Compound  Method  Remark  d(ad–Zn), shortest, most stable site [Å]  h_ad at the global-minimum site (zero at the clean surface's outermost atom) [Å]  Bader charge in the ground-state adsorption site [e]  abs(m_s) of the adatom from Hirshfeld partitioning, lowest-energy adsorption site [μB]
single Cu adatom on Zn_1ML/Cu(100) (pseudomorphic)  r²SCAN+rVV10  the added element's arrangement is assumed  2.41  1.61  -0.13  0.00